Calculated properties

Crystal, Space group, System, Method, Remark, Result
isolated neutral Fe–Nb atom pair, -, most stable electronic state found, scalar-relativistic r²SCAN, -, energy difference ΔE between the second-lowest and lowest electronic configurations found at a separation of 0.9 Å 0.37 eV; energy difference ΔE between the second-lowest and lowest electronic configurations found at a separation of 1 Å 0.37 eV; energy difference ΔE between the second-lowest and lowest electronic configurations found at a separation of 1.1 Å 0.30 eV; energy difference ΔE between the second-lowest and lowest electronic configurations found at a separation of 1.2 Å 0.10 eV; energy difference ΔE between the second-lowest and lowest electronic configurations found at a separation of 1.3 Å 0.06 eV; energy difference ΔE between the second-lowest and lowest electronic configurations found at a separation of 1.4 Å 0.01 eV
CH3C(CH)C(CH2)CH2(a) → CH3C(C)C(CH2)CH2(a) + H(a) on the Al-terminated (100) face of RuAl, -, -, harmonic transition-state theory on r²SCAN+rVV10//rev-vdW-DF2, the same calculation in rev-vdW-DF2 missed its lab check on barriers, "log10 k_fwd (s⁻¹) at 200 °C -2.6; log10 k_fwd (s⁻¹) at 300 °C 0.1; log10 k_fwd (s⁻¹) at 400 °C 2.0; log10(k_rev/s⁻¹) at 300 °C, per site at unit coverages 7.1"
wurtzite AlN co-doped with Sr (12.5% of cation sites) and Ti (12.5% of cation sites), -, "unstressed, disorder represented by a single Al36Sr6Ti6N48 quasirandom cell", DFT (r2SCAN), not checked against measurements, a-axis lattice parameter 3.243 angstrom; unit-cell dimension along the c axis 5.131 angstrom
C vacancy in a stack of amorphous HfO2 between Ti3AlC(001) electrodes, -, "electrode side of interface 1, 2.0 Å from the interface, 6 Ti neighbours, 7.2×10¹³ /cm²", DFT-PBEsol, one site in one model; not checked against measurements, formation energy at the electrode's Fermi level (against graphite) 2.57 eV
an adatom of Ru on free-standing monolayer h-BN, -, -, dielectric-dependent range-separated hybrid r²SCAN, such values missed their lab check, (+/0) CTL above the VBM 2.59 eV; ε(+1/0) vs. vacuum -5.25 eV; (0/-) CTL above the VBM 6.11 eV; ε(0/-1) vs. vacuum -1.74 eV
the gas-phase reaction Al(N(CH3)2)I2 → AlI2 + N(CH3)2, -, -, a collision-limit estimate on ωB97M(2)//PBE0-D3(BJ) with Lindemann falloff, not checked against measurements, log10 of the upper limit to the rate constant in s⁻¹ at 300 °C in 100 Pa of N2 -15.0
splitting of the Ge-Ge bond by H3PO4 under aqueous conditions in the GeH2(GeH3)-GeH3 cluster representing germanium, -, "1 M etchant, +3 explicit H2O, direct reaction, no adduct formed", ωB97M-V/C-PCM//B3LYP-D4, this method missed its lab check, "ΔG_RC relative to isolated reactants (T = 25 °C) 41.5 kJ/mol; relative Gibbs free energy of transition state 1 at 25 °C (Ge–O bond making, Ge–Ge bond breaking and H transfer, separated reactants = 0) 182.2 kJ/mol; Gibbs free energy of the intermediate (bond cleaved, new group on the central atom) relative to the separated reactants at 25 °C 168.0 kJ/mol; product-complex free energy at 25 °C, referenced to the free reactants 36.4 kJ/mol"
cubic InP, F-43m, "V_P-V_In pair, charge -1, spin 1/2, about C3v symmetry, nucleus: P with 4 In at 2.56 Å, 6.32 Å from the atom with the most spin, mean of 6 alike", hybrid DFT (HSE06), this charge is never the stable one; the isotropic part lacks core polarization, smallest-magnitude principal value of the ³¹P hyperfine tensor 9.36 MHz; ³¹P principal hyperfine coupling constant (intermediate in magnitude) 9.43 MHz; ³¹P A-tensor principal component of greatest magnitude 15.2 MHz
bare Co(0001), -, "surface Co atom (bonded to H and 9 Co, and to Si of the adsorbate; 0.1 Å above the adsorbate-free surface's top heavy atom) beside reacted SiHCl3 (split into Cl2Si (on Co), H (on Co) and Cl (on Co)), coverage 1.19 per nm²", r²SCAN+rVV10, other products may be lower, internuclear distance of the cobalt-hydrogen bond 1.65 angstrom; minimum Co–Co bond length 2.45 angstrom; maximum Co–Co bond length 2.51 angstrom; surface–adsorbate Co–Si bond length 2.28 angstrom
the reaction HCN* → CN* + H* on Si-terminated tetragonal MoSi2(112), -, -, harmonic transition-state theory on rev-vdW-DF2, this method missed its lab check on barriers; the surface itself rearranges, log10 k_fwd (s⁻¹) at 200 °C 0.7; log10 k_fwd (s⁻¹) at 300 °C 3.0; log10 k_fwd (s⁻¹) at 400 °C 4.6
quartz (SiO2), P3221, "point defect Zn_Si, -1 charge state, S = 1/2, symmetry close to C2", r²SCAN on HSE06 geometries, -, integrated spin density summed over all O sites 0.83 electrons; integrated spin density summed over all Si sites 0.00 electrons; integrated spin density summed over all Zn sites 0.17 electrons
hexagonal GaN, -, "F_i-V_Ga pair, charge -1, spin 1/2, about C1 symmetry, nucleus: Ga with 4 N at 1.92 to 1.96 Å, 1.92 Å from the atom with the most spin", DD-PBE0 on HSE06 geometries, the isotropic part lacks core polarization, gallium-69 contact hyperfine constant -99.0 MHz; dipolar hyperfine coupling T(⁶⁹Ga) (A∥ = A_iso + 2T) 1.18 MHz
periodic (111) heterostructure of alternating SrTiO3 and CaTiO3 perovskite layers, -, "3 and 1 cation planes in turn, stress-free, space group R3, pseudocubic axes a ≤ b ≤ c", DFT-PBEsol, "the same calculation in r2SCAN+rVV10 missed its lab check; functionals disagree on how polar it is; the cell is polar, so this may be a frozen ferroelectric's response; omits the quantum motion that keeps real SrTiO3 non-polar", soft TO mode frequency for E ∥ a 56 cm-1; b-axis soft-mode frequency 54 cm-1; soft phonon frequency for polarization along c 54 cm-1; ratio of the soft-mode dielectric strength to the ionic permittivity along a 0.22; fraction of the b-axis ionic permittivity due to the soft mode 0.22; fractional soft-mode contribution to ε_ion along c 0.15
vapor-phase ligand metathesis of TaCl5 with AlH3 giving TaHCl4 and AlH2Cl, -, -, PW6B95-D3(BJ)//ωB97X-D3(BJ), not checked against measurements, molar reaction enthalpy Δ_rH at T = 298 K -39.8 kJ/mol
decomposition of chemisorbed or physisorbed CH3NH to surface-bound CH2NH and H on Hf/N-terminated HfN(100), -, -, rev-vdW-DF2, not checked against measurements; the program warned about an electronic state, ΔE of reaction with adsorbates at infinite separation 0.21 eV
amorphous phase of In-Ga-Zn-O with 2:1:2 cation stoichiometry, -, "In atom (bonded to 5 O and 1 H; to 6 O without the defect; 2.30 Å from the defect) at an O vacancy holding two H (charge +2; as one H on metal and a hydroxyl; the missing O was bonded to 3 In and 1 Ga; nearest metals Ga at 1.8 Å, In at 2.3 Å, In at 2.5 Å, In at 2.5 Å and Ga at 3.6 Å)", DFT (r2SCAN), "not checked against measurements; a learned potential made the glass; without the cell's charged background, about 0.2 eV higher per unit of positive charge; with the core hole its sign may differ", "In 1s BE shift (initial state only) vs. mean In BE of the defect-free film 0.12 eV; In 1s binding energy shift in the initial-state approximation, relative to the same atom without the defect 0.51 eV"
"Ru(0001), with a full layer of H in fcc hollows", -, "reaction Ru(EtCp)2 → C14H17Ru* + H* (by C-H scission; Ru(EtCp)2 = bis(ethylcyclopentadienyl)ruthenium), 1.01 nm² cell", optB88-vdW//r²SCAN+rVV10, not checked against measurements, "reaction energy with the products still adsorbed, referenced to the separated reactants 0.69 eV"
"ZrF4 (β polymorph), (100) surface", -, "reaction Zr* + 4 F* + NH3(g) → Zr vacancy + ZrF3(NH2)(g) + HF(g) at a top Zr atom (originally bonded to 6 F), A = 1.54 nm² per surface cell", ωB97M-V//r²SCAN+rVV10, r2SCAN+rVV10 missed its lab check on which materials etch, energy of the overall reaction per atom removed 4.71 eV
gaseous CoI2, -, name: cobalt diiodide, r²SCAN-D4//ωB97X-D3(BJ), not checked against measurements, VIE 8.84 eV; adiabatic EA 2.75 eV
gas-phase ion-pair formation e⁻ + RuMe(CO) → RuMe⁻ + CO⁺ + e⁻, -, -, ωB97M-V//ωB97X-D3(BJ), not checked against measurements; spin-contaminated, reaction threshold energy from thermochemistry at 0 K 15.36 eV
"fluorinated (110) surface of rutile SnO2, with initial terminal and bridging F coverages of 4.7 and 4.7 nm⁻², respectively, after substituting 2 F for each of 4.7 O per nm²", -, A = 1.29 nm² per surface cell, r²SCAN+rVV10, "a rebuilt layer, which a real surface needn't reach; sensitive to the slab's thickness", "energy of the highest occupied electronic state in the slab's upper half, with the vacuum level at zero -10.56 eV; vacuum-referenced CBM projected on the upper half of the slab -8.43 eV"
gas-phase reaction SiH(NMe2)3 + H2O → SiH(NMe2)2(OH) + HNMe2, -, -, r²SCAN-D4//PBE0-D3(BJ), not checked against measurements, ΔH(298 K) of reaction -44.6 kJ/mol
t-ZrO2:Cd (P42/nmc) with 9.38% Cd on the cation sublattice and 4.69% charge-compensating V_O on the O sublattice, -, "unstressed, disorder represented by a single Zr29Cd3O61 quasirandom cell", r²SCAN+rVV10, "not checked against measurements; the tetragonal cell is distorted, and is tetragonal only on average", smallest of the three pseudocubic lattice parameters 5.098 angstrom; intermediate-length cell edge in the pseudocubic setting 5.129 angstrom; largest pseudocubic lattice parameter 5.140 angstrom
gas-phase reaction Ga(NMe2) → GaH + MeN=CH2, -, -, transition-state theory on ωB97M-V//PBE0-D3(BJ), not checked against measurements; the saddle lies below the separated products, base-10 logarithm of the high-pressure limiting rate constant (in s⁻¹) at 200 °C -2.9; base-10 logarithm of the high-pressure limiting rate constant (in s⁻¹) at 300 °C 0.0; base-10 logarithm of the high-pressure limiting rate constant (in s⁻¹) at 400 °C 2.1